Within HSE12s, a tantalum-for-niobium substitution in Nb2In in No. 139 (1 out of 18) is found to have a DOS near EF (about ±0.4 eV) of 0.606 states/eV per atom.

A scandium-for-titanium substitution in TiMo3 in No. 225 (1 out of 8) was studied in HSE06, where its DOS near EF (about ±0.4 eV) equals 0.714 states/eV per atom.

Within HSE12, a neutral N interstitial in TaNb2WP4 in Pmm2 (32-atom cell) (remark: doubtful: the average over energy may be far from the value at the Fermi level itself, and can even change the other way) is found to have a DOS near EF (about ±0.4 eV) of 0.243 states/eV per atom.

Cs4PdPtNi2H12 in No. 12 was studied in r2SCAN, where its DOS near EF (about ±0.4 eV) equals 0.147 states/eV per atom and its E_mix (ref. Cs2PdNiH6 and Cs2PtNiH6, both P-3m1) equals 8.330 meV/atom.

Within AM05, cobalt at a substitutional site in alpha-tin in No. 227 (1 out of 32) (remark: doubtful) is found to have a DOS near EF (about ±0.4 eV) of 0.283 states/eV per atom, a spin polarization around the Fermi energy of -1.34 % and a net μ_spin per cell of 1.67 μ_B.

Within PBEsol, neutral interstitial nitrogen in ZrTiV2Si8 in No. 1 (36-atom simulation cell) is found to have a DOS near EF (about ±0.4 eV) of 0.451 states/eV per atom.

A neutral chromium-on-niobium antisite in Nb2CrFe3 in No. 166 (24-atom simulation cell) was studied in r2SCAN (remark: doubtful), where its DOS near EF (about ±0.4 eV) equals 0.988 states/eV per atom, its spin polarization around the Fermi energy equals -0.12 %, its net μ_spin per cell equals 22.66 μ_B and its largest on-site spin moment equals 2.876 μ_B.

Within PBEsol, a selenium-for-tellurium substitution in Sc2GeTe in No. 160 (1 out of 7) is found to have a DOS near EF (about ±0.4 eV) of 0.413 states/eV per atom.

A neutral Co-on-Ge antisite in Ru3Co3Ge2Si4 in Amm2 (36-atom cell) was studied in PBEsol, where its DOS near EF (about ±0.4 eV) equals 0.562 states/eV per atom, its spin polarization around the Fermi energy equals -0.79 %, its net μ_spin per cell equals 2.814 μ_B and its largest on-site spin moment equals 0.665 μ_B.

A bismuth-for-silicon substitution (next to 2 C) in SnSi4C2Ge3 in No. 8 (1 out of 12) was studied in TASK, where its DOS near EF (about ±0.4 eV) equals 0.132 states/eV per atom.

Within OFR2, a neutral Mo interstitial in Mo2Ge3 in C2/m (30-atom cell) is found to have a DOS near EF (about ±0.4 eV) of 0.494 states/eV per atom.

Within HISS, V3FeN in No. 63 is found to have a DOS near EF (about ±0.4 eV) of 0.512 states/eV per atom.